Simulation summary

At the HSE06 level, lithium magnesium tin selenide (Li2MgSnSe4) [I-4, no. 82] shows a calculated E_gap of 2.8 eV. Experimentally, Li2MgSnSe4 (orthorhombic) has a band gap of 2.62 eV.

At the r2SCAN level, Cs2BaSn6 [P-3m1] shows a ρ_calc of 5.14 g/cm³, an E_coh of 2.95 eV atom⁻¹ and a density of states at the Fermi level of 0.52 per eV per atom.

According to r2SCAN, calcium zinc germanide (Ca2Zn3Ge) [P6/mmm, no. 191] has a ρ_calc of 4.62 g/cm³, an energy relative to competing phases of 54 meV per atom, an E_coh of 2.49 eV atom⁻¹ and a density of states at the Fermi level of 0.37 per eV per atom.

At the r2SCAN level, BiLu4O4Br [Cmmm, no. 65] shows a calculated smallest direct band-gap energy E_g,dir of 1.48 eV.

At the PBE level, chromium manganese carbide (CrMn2C2) [Pnma, no. 62] shows an E_form of -0.1 eV atom⁻¹.

At the r²SCAN+rVV10 level, Li4CaEuPb2 [P4/mmm] shows a compression modulus of 34 GPa.

At the r2SCAN level, NiNbTe2 [Pmna] shows an E_form of -0.5 eV atom⁻¹.

At the r2SCAN level, strontium gadolinium oxide (Sr2Gd2O5) [R-3m, no. 166] shows a max. atomic moment of 6.83 μB, a J_s of 0.00 T and an E(lowest non-FM order) − E(FM) of -4 meV per magnetic atom.

At the HSE06 level, cesium tetraiodogallate (CsGaI4) [P42/nmc, no. 137] shows a calculated smallest direct band-gap energy E_g,dir of 2.91 eV.

At the r2SCAN level, intermetallic Rb2HgSn [Cmcm, no. 63] shows a net spin moment of 0.0 μ_B/atom.

At the HSE06 level, SrIr2P2 [P3221] shows a calculated E_gap of 0.6 eV.

At the r2SCAN level, lithium nickel zinc germanide (LiNi4ZnGe2) [R-3m, no. 166] shows a G-modulus of 53 GPa and an elastic modulus of 142 GPa.

According to PBE, GdPdHg [P-62m] has a V/N of 22 Å³/atom.

According to r²SCAN+U, cobalt vanadium rhenium oxide (CoVReO7) [Cmc21, no. 36] (remark: the magnetic order is undecided) has a net spin moment of 0.3 μ_B/atom.

According to r2SCAN, UIrSi [Pnma] has a max. atomic moment of 1.89 μB, a J_s of 0.00 T, a magnitude of the spin polarization at the Fermi level of 0.0 % and an E(lowest non-FM order) − E(FM) of -58 meV per magnetic atom.

According to r²SCAN+rVV10 fit to orders, mean field, V2MgTe2Se [Ama2, no. 40] (transition: Néel) has a molecular-field Néel point (fit to ordered spin states) of 632 K.

According to r2SCAN, SmRh2Ga7 [I4/mmm] has an E_form of -0.6 eV atom⁻¹.

At the r2SCAN level, strontium scandium osmium oxide (Sr2ScOsO6) [C2/m, no. 12] shows a net spin moment of 0.0 μ_B/atom.

According to r2SCAN, Cs3N3Te [Cm, no. 8] has a V/N of 40 Å³/atom.

At the r²SCAN+rVV10 level, Rb2HgF4 [I4/mmm] shows an E_form of -2.4 eV atom⁻¹.

At the r2SCAN level, MnLiGe2O6 [C2/c, no. 15] shows an E_form of -2.0 eV atom⁻¹.

According to r²SCAN+U, lithium vanadium oxide (LiVO2) [Cmc21, no. 36] has a V/N of 9 Å³/atom.

According to r2SCAN, Mn2ScO6H [Cm, no. 8] has a max. atomic moment of 2.40 μB, a J_s of 0.00 T and an E(lowest non-FM order) − E(FM) of -20 meV per magnetic atom.

According to r2SCAN, uranium nickel hydride (UNi2H6) [P6/mmm, no. 191] has a ρ_calc of 8.58 g/cm³, an energy relative to competing phases of -79 meV per atom, an E_coh of 3.50 eV atom⁻¹ and a density of states at the Fermi level of 0.33 per eV per atom.

At the HSE06 level, InAgOCl2 [Cmcm, no. 63] shows a calculated E_gap of 0.6 eV.

At the r2SCAN level, intermetallic TiAg [P4/nmm, no. 129] shows an E_form of 0.0 eV atom⁻¹.

At the a learned potential, which relaxed it where DFT didn't level, SrGeRuO5 [C2/c] shows a volume after relaxation with a machine-learning potential only of 12.60 Å³/atom, a formation energy after relaxation with a machine-learned potential only of -2.041 eV atom⁻¹ and a MLIP hull distance at the MLIP-optimized geometry of 36 meV per atom.

At the a fit to the RPA's screening (on r²SCAN's bands) level, strontium calcium silicide (SrCaSi) [Pnma, no. 62] shows a reciprocal screening length of 1.14 Å⁻¹.

According to r2SCAN, LaRu2IrBe2 [Cmmm] has an E_form of -0.3 eV atom⁻¹.

According to r2SCAN, intermetallic Y2Cu2Tl [Cmmm, no. 65] has a net spin moment of 0.0 μ_B/atom.

At the r2SCAN level, scandium copper carbide (ScCu2C2) [P-3m1, no. 164] shows a V/N of 11 Å³/atom.

At the r2SCAN level, thallium lanthanum copper oxide (TlLa2CuO6) [R-3, no. 148] shows a max. atomic moment of 0.95 μB, a J_s of 0.00 T and an E(lowest non-FM order) − E(FM) of -57.5 meV per magnetic atom.